Simulation summary

SrK2Sb2O7 (I4/mmm) / optB88-vdW / elastic constant C44 31.51 GPa / Poisson's ratio (Hill average) 0.255 / longitudinal speed of sound in a polycrystal 5.694 km/s / transverse speed of sound in a polycrystal 3.268 km/s / elastic Debye temperature 438.7 K